DFT results

With RPBE//r²SCAN+rVV10, we obtain for the removal of one surface atom as NH3(g) on OH/H-terminated GaN(101̄0) (OH on every top Ga, H on every top N) with 6.1 HF nm⁻² adsorbed (lateral cell area of 0.99 nm²) (remark: not checked against measurements; a rebuilt layer, which a real surface needn't reach; an upper bound) a removal energy of the most easily removed site found, with surface species providing any ligands of 0.84 eV.
With r²SCAN on HSE06 geometries, we obtain for C at the N position adjacent to a N-on-O antisite (C_{N}–N_{O}) in sinoite (disilicon dinitride oxide) (charge +1, spin 1/2, about C1 symmetry, nucleus: Si with 1 O at 1.61 Å, 2 N at 1.72 to 1.73 Å and 1 C at 1.89 Å, 2.93 Å from the atom with the most spin) (remark: the isotropic part lacks core polarization) a ²⁹Si isotropic hyperfine coupling constant of -39.3 MHz and a b(²⁹Si) (A∥ = a + 2b) of -5.87 MHz.
With r²SCAN+rVV10 with HSE06 band edges, we obtain for interstitial Ru (Ruᵢ) in MgZnSe₂ (space group P4̄m2, No. 115) (chemically ordered alloy, growth conditions giving the lowest formation energy, Δμ(Ru) = 0 eV with respect to elemental Ru) (remark: a lower state may be missing; the defect may not keep this charge in a larger cell; not checked against measurements) a formation energy (charge -2, Fermi level at VBM) of 9.68 eV.
Calculations on interstitial Si (Siᵢ) in corundum-type gallium sesquioxide (net charge +4 e) with r²SCAN yield a nearest-neighbor Si–O distance (6 O atoms) of 1.79 angstrom, a harmonic silicon–oxygen stretch constant for the 6 closest oxygen atoms of 6.0 eV/Å², a nearest-neighbor Si–Ga distance (2 Ga atoms) of 2.43 angstrom and a harmonic silicon–gallium stretch constant for the 2 closest gallium atoms of 10.4 eV/Å².
Calculations on W on Ga's site in GaAlSb2 (space group P-4m2) (an ordered alloy) with r²SCAN+rVV10 (remark: this charge state isn't settled) yield a Bader charge of the W atom in charge state 0 of 0.50 e.
Calculations on an O atom (bonded to 3 In; 3.23 Å from the defect) at interstitial H (charge -1; as H on metal; nearest metals Ga at 1.7 Å, Ga at 1.9 Å, Ga at 2.8 Å, Ga at 2.9 Å and In at 3.3 Å) in a-In–Ga–Zn–O with cation ratio In:Ga:Zn = 3:2:1 with LAK on r²SCAN geometries (remark: such values missed their lab check; a learned potential made the glass; usually not the lowest form at this charge) yield an oxygen-17 quadrupolar coupling C_Q of 4.17 MHz.
Calculations on a single Mn adatom at an A step (with a square microfacet) of Cu(111) with transition-state theory on r²SCAN+rVV10 (remark: this method missed its lab check on barriers; the prefactor is assumed, and may be tenfold off) yield a push-out rate per path for descending the step at 25 °C of 70000 s⁻¹, a push-out rate per path for descending the step at 100 °C of 2.1e+06 s⁻¹, a push-out rate per path for descending the step at 250 °C of 1e+08 s⁻¹ and a push-out rate per path for descending the step at 400 °C of 8.7e+08 s⁻¹.
Calculations on Be at the Al position adjacent to Zr at the Al position (Be_{Al}–Zr_{Al}) in aluminium nitride (most stable geometry for each charge state) with HSE06 (remark: not checked against measurements) yield a relaxation volume for q = -1, E_F at the VBM of 5.2 Å³, a V_rel (q = -1, E_F = CBM) of -1.8 Å³, a biaxial strain coefficient of the formation energy ((001) plane, tensile strain positive) in charge state -1, Fermi energy at the valence-band maximum of -299 meV/%, a lowest slope of formation energy vs. tensile strain among defect orientations, uniaxial stress along [100], charge -1, Fermi level at the valence band maximum of -120 meV/% and an upper limit over orientations of the formation energy vs. tensile strain slope, uniaxial stress along [100], charge -1, Fermi energy at the valence band edge of -80 meV/%.
With harmonic transition-state theory on rev-vdW-DF2, we obtain for CH₃CH₂CH₂CH₃(ads) → CH₃CH₂CH₂CH₂(ads) + H(ads) on RuAl(110) with mixed Al/Ru termination (remark: this method missed its lab check on barriers) a log10 of the forward rate coefficient in s⁻¹ at 200 °C of 6.6, a log10 of the forward rate coefficient in s⁻¹ at 300 °C of 7.5, a log10 of the forward rate coefficient in s⁻¹ at 400 °C of 8.2, a base-10 logarithm of the per-site reverse rate constant in s⁻¹ at 300 °C and unit coverages of 6.3 and a common logarithm of the reaction probability per molecule striking the surface from the gas at 300 °C of -2.6.
With harmonic transition-state theory on rev-vdW-DF2, we obtain for the splitting of surface-bound CH₃OH into surface-bound CH₂OH and one hydrogen adatom on rhodium (211) precovered with methylcyclopentadienyl at an areal density of 1.7 nm⁻² (simulation cell of 1.78 nm² in the surface plane) (remark: this method missed its lab check on clean surfaces' barriers; the layer has a lower arrangement that the search missed) a log10 of the forward rate coefficient in s⁻¹ at 200 °C of 7.5, a log10 of the forward rate coefficient in s⁻¹ at 300 °C of 8.3, a log10 of the forward rate coefficient in s⁻¹ at 400 °C of 8.8 and a base-10 logarithm of the per-site reverse rate constant in s⁻¹ at 300 °C and unit coverages of 5.0.
Calculations on the reaction La-O + HCl → La-Cl + H-O of one molecule with one La-O bond in a-La₂Si₂O₇ (at one representative 2.51 Å La–O bond, attacked La coordinated by 7 O, leaving O by 1 Si and 2 La at 97° and 136° to that bond) with rev-vdW-DF2 on r²SCAN+rVV10 geometries (remark: the same calculation in r2SCAN+rVV10 missed its lab check on reaction energies; a learned potential made the glass; other bonds change too; the search is unsure in glasses with a metal; the molecule falls apart with no barrier; the attacked bond doesn't fully break; includes a lasting rearrangement of the glass) yield an overall reaction energy from the free gas molecule and guest-free glass to the product (negative if downhill) of 0.34 eV.
Calculations on the reaction Si-O + NH3 → Si-NH2 + H-O of one molecule with one Si-O bond in amorphous Si₄₄O₆₆ (SiOₓ, x = 1.5) (for the bond with the lowest-energy transition state found) with rev-vdW-DF2 on r²SCAN+rVV10 geometries (remark: barely checked against measurements; the glass is a bond-switching model; probably about 0.2 eV too low, to judge by coupled cluster on molecules) yield an E_act with respect to the molecule's most favorable state next to the bond of 0.97 eV.
Calculations on cleavage on the (211) plane of CuBe (space group Pm-3m) (cut between atomic planes 1.09 Å apart, with Cu and Be outermost on both sides) with r²SCAN+rVV10 on r²SCAN geometries (remark: not checked against measurements) yield a relaxed W_sep (1×1 cell, total for the two surfaces) of 4.82 J/m2, an ideal work of separation W_sep to create two unrelaxed surfaces of 5.22 J/m2 and a σ_max of the rigid traction–separation curve (estimated at the r²SCAN peak position) of 30.0 GPa.
With r²SCAN, we obtain for Al at the Zr position adjacent to Ti at the Hf position (Al_{Zr}–Ti_{Hf}) in hafnium zirconate (space group Pc, No. 7) (ferroelectric orthorhombic phase with alternating (001) planes of Hf and Zr, q = -1) (remark: such values missed their lab check, which had only other elements) an initial-state Zr 3d BE shift vs. pristine bulk (one atom, 2.9 Å from defect center) of -0.34 eV, an initial-state Hf 4f BE shift vs. pristine bulk (one atom, 3.0 Å from defect center) of -0.41 eV and an initial-state Hf 4f BE shift vs. pristine bulk (one atom, 5.3 Å from defect center) of -0.17 eV.
With r²SCAN ΔSCF on r²SCAN+rVV10 geometries, we obtain for a C atom (in a molecule with no bond to the surface; bonded to 2 H and 2 C; one of 2 alike) of intact adsorbed BuPO3H2 on amorphous SiO2 with 4.1 Si-CH3 per nm² (coverage 0.69 per nm²) (remark: not checked against measurements; one small patch, and a learned potential made the glass) a core-level C 1s binding-energy shift (relative to C bonded to 2 H and 2 C in gaseous BuPO3H2, a mean over 2 such atoms) of -0.93 eV, an initial-state part of the C 1s shift (relative to C bonded to 2 H and 2 C in gaseous BuPO3H2, a mean over 2 such atoms) of -0.34 eV and a final-state (screening) part of the C 1s shift (relative to C bonded to 2 H and 2 C in gaseous BuPO3H2, a mean over 2 such atoms) of -0.59 eV.
Calculations on Pt at the Al position (Pt_{Al}) in InAl₇N₈ (space group Cm, No. 8) (ordered compound, not a random alloy, Wyckoff site 2a, 4 × N at d_avg = 1.91 Å) with HSE06 yield a nearest-neighbor Pt-N distance (charge state -1) of 2.13 angstrom, a platinum displacement from the lattice site in the -1 charge state of 0.14 angstrom, a nearest-neighbor Pt-N distance (charge state -2) of 2.06 angstrom, a platinum displacement from the lattice site in the -2 charge state of 0.48 angstrom, a nearest-neighbor Pt-N distance (charge state -3) of 2.08 angstrom and a platinum displacement from the lattice site in the -3 charge state of 0.71 angstrom.
With HISS, we obtain for V_Si near the polar-face nitrided SiO₂–4H-SiC interface (1.3 Å into the 4H-SiC from interface 2, the C face, (000-1), of 4H-SiC against nitrided SiO2, at a site bonded to 2 C + 2 N) (remark: one site in one model; includes a wider rearrangement of the stack; the same calculation in HSE06 missed its lab check) a U_eff = E(q+1) + E(q−1) − 2E(q) at q = -1 of 1.02 eV, a U_eff = E(q+1) + E(q−1) − 2E(q) at q = -2 of 0.20 eV and a U_eff = E(q+1) + E(q−1) − 2E(q) at q = -3 of 1.07 eV.
With r²SCAN+rVV10, we obtain for Au on Hf's site in 1T-HfS2 (space group P-3m1) a Bader charge of the Au atom in charge state +1 of 0.54 e, a Bader charge of the Au atom in charge state 0 of 0.50 e, a Bader charge of the Au atom in charge state -1 of 0.43 e and a Bader charge of the Au atom in charge state -3 of 0.07 e.
With r²SCAN+rVV10, we obtain for the reaction Si-O + HBr → Si-Br + H-O of one molecule with one Si-O bond in amorphous HfSiO4 (at one 1.61 Å bond picked for a low transition state, with the attacked Si bonded to 4 O, and the leaving O to 1 Si and 1 Hf at an angle of 109° to the bond) (remark: a learned potential made the glass; the molecule is no longer intact at the start) a theoretical zone-center band gap of the supercell with the intact molecule next to the reaction site of 4.42 eV.
With RPBE, we obtain for Ru self-diffusion along the coincidence interface of Ru(0001) with Ti-terminated TiN(111) (matched at 16:13 surface cells, rotated by 13.9°, TiN strained by 0.3% and 0.3%) (remark: the same calculation in r2SCAN missed its lab check; an idealized interface) a Q ∥ [21̄1̄0] (incl. any defect formation) of 3.70 eV, a Q ∥ [011̄0] (incl. any defect formation) of 3.70 eV and an activation energy in the easiest direction minus the bulk value of -1.20 eV.
With HSE06, we obtain for Sc/W co-doped tetragonal ZrO₂ (P42/nmc) with 6.25% Sc and 3.12% W on the cation sites (fully relaxed Zr₂₉Sc₂WO₆₄ supercell, one special quasi-random structure) (remark: not checked against measurements) a shortest axis of the pseudocubic unit cell of 5.074 angstrom, an intermediate pseudocubic lattice parameter of 5.077 angstrom and a maximum pseudocubic lattice parameter of 5.226 angstrom.
With LAK with a full core hole on r²SCAN geometries, we obtain for an O atom (neighbours Zn at 1.91 Å (which has 4 O), Zn at 1.98 Å (4 O), Zn at 1.98 Å (4 O), Zn at 2.04 Å (4 O)) in non-crystalline Ga-Zn oxide of metal composition Ga:Zn = 1:5 (pristine, quenched model 4, 1 eV broadening, energies calibrated against the measured ZnO peak) (remark: not checked against measurements; a learned potential made the glass) an oxygen K-edge photoabsorption cross section at peak 1 of 3 of 0.86 Mb, a maximum cross-section σ_max of O K-edge absorption peak 2 of 3 of 0.92 Mb and an O K-edge XANES peak cross-section (peak 3 of 3) of 0.42 Mb.
Calculations on H₂ on the rutile SnO₂ (110) surface, bare (associative (non-dissociative) adsorption at 0.78 nm⁻²) with r²SCAN+rVV10 (remark: at best metastable, as a reacted form is lower in r2SCAN+rVV10) yield a surface deformation energy of 0.01 eV, a ΔE_def of the adsorbate of 0.00 eV, an interaction energy (E_int) of the distorted fragments, adsorbate and surface of -0.25 eV, an E_c^nl contribution to E_ads of -0.06 eV, a ΔZPVE upon adsorption of 0.09 eV and a largest harmonic wavenumber of the adsorbed species of 4218 cm⁻¹.
With PBEsol, we obtain for ZnO, layered hexagonal, buckling suppressed by constraint, Sc dopant on 12.5% and compensating V_cation on 6.25% of cation sites (fully relaxed Zn₃₉Sc₆O₄₈ supercell, one special quasi-random structure) (remark: not checked against measurements) an energy relative to the wurtzite-type (B4) structure of 50.7 meV per formula unit.